Simulation summary

| compound | space group | system | functional | remark | result |
|---|---|---|---|---|---|
| BiGaSr4(110) | C2/c | 15.1 Å film | HSE06 | doubtful: it includes the strain energy of another functional's geometry | specific surface energy 0.4 J m⁻² |
| Ca2Rh2Zn | C2/c | - | vdW-DF3-opt2 | doubtful: it includes the strain energy of another functional's geometry | ΔEf -0.5 eV/atom |
| B8CrW7 | C2 | - | BEEF-vdW | - | D(E) averaged from about 0.4 eV below to about 0.4 eV above EF 0.387 states/eV per atom; E_mix (ref. CrB and WB, both I41/amd) 4.110 meV/atom |
| SrRhGe3 | I4mm | neutral Ge vacancy (4-fold site), 25-atom cell, from the pure elements | LDA | doubtful: it includes the strain energy of another functional's geometry | formation energy E_f 2.1 eV |
| Ca3InN3(001) | Cmcm | 12.5 Å film | r2SCAN | - | specific surface energy 0.7 J m⁻² |
| chalcopyrite CdSiAs2 | I-42d | Hg substituting for Cd, 1 in 10 | r2SCAN | - | a-axis length 5.916 Å; lattice parameter c 10.95 Å; average bond length at the dopant site (4 nearest neighbors) 2.653 Å; relative change in volume per atom 0.046 % |
| CoGe2Ir | P21 | - | HSE06 | - | D(E) averaged from about 0.4 eV below to about 0.4 eV above EF 0.216 states/eV per atom |
| SnTa8(100) | I4/mmm | 9.8 Å film | r2SCAN | - | D(E) averaged from about 0.2 eV below to about 0.2 eV above EF 1.004 states/eV per atom |
| ZrNi4Ga | F-43m | neutral Ga vacancy, 24-atom cell | SCAN | - | D(E) averaged from about 0.4 eV below to about 0.4 eV above EF 0.790 states/eV per atom |
| γ-MnO2(001) | C2/m | 19.6 Å film | PBEsol | not the ground state | magnetization M 1.0 μ_B/atom |
| Cu2NiSn4(001) | C2/m | 15.4 Å film | PBEsol | - | vacuum work function 4.2 eV |
| Ba3RaTe4 | Pm-3m | - | PBEsol | - | average electron effective mass 0.36 m_e |
| Ge4Rh5Sr2 | Fmmm | neutral Ge_Rh center (site 3 of 3), 33-atom cell, from the pure elements | OFR2 | doubtful: it includes the strain energy of another functional's geometry | formation energy E_f 2.2 eV |
| Pd5Sc4Y(110) | P4/mmm | 7.0 Å film | HISS | - | theoretical band-gap energy 0.0 eV |
| Al4AsIn4P5Sb2 | P1 | - | PBEsol | - | bulk modulus B 65 GPa |
| O4TiW | Pnc2 | - | r2SCAN | - | density 7.562 g/cc; average nearest-neighbour interatomic distance 1.948 Å; a-axis length 4.978 Å; b 4.624 Å; lattice parameter c 5.642 Å; mean nearest-neighbour (NN) distance of tungsten for a coordination number of 6 1.979 Å |
| HfNbPtS6 | P3m1 | neutral V_S center (site 3 of 6), 36-atom cell, from the pure elements | LDA | doubtful: it includes the strain energy of another functional's geometry | formation energy E_f 2.6 eV |
| Ba2LiO6Ru(110) | Fm-3m | 5.6 Å film | optB88-vdW | doubtful: it includes the strain energy of another functional's geometry | specific surface energy 1.0 J m⁻² |
| GaIr3Zn2 | Cmmm | - | LDA | - | theoretical band-gap energy 0.0 eV |
| Al5LiS4Se4 | P-42m | - | SCAN+rVV10 | - | mh* (harmonic average over directions) 1.320 m_e |
| AlAs3In5Sb3 | P3m1 | - | HSEsol | - | theoretical highest occupied to lowest unoccupied eigenvalue gap 0.000 eV |
| AgIn4(001) | I4/m | 9.8 Å film | HSE06 | doubtful: it includes the strain energy of another functional's geometry | specific surface energy 0.3 J m⁻² |
| NSc2 | - | slab cut parallel to the (001) plane, about 7 Å thick, with Ti for the outermost Sc | PBEsol | - | average nearest-neighbour interatomic distance 2.198 Å; thickness t measured between outermost atomic centres 4.638 Å; distance from a substituted site to the nearest host atom in the film 2.223 Å |
| CoNi2Ga6 | P-3m1 | (10-10) surface, 3.5 Å film | HSE06 | doubtful: it includes the strain energy of another functional's geometry | specific surface energy 1.4 J m⁻² |